Calculated properties

compound & method & remark & BDE(0 K) [eV] \\
\hline
gas-phase dissociation VO(OMe)2 → VO(OMe) + OCH3 & CCSD(T)//ωB97X-D3(BJ) & not checked against measurements; some of this molecule's thresholds have a large triples correction & 4.66 \\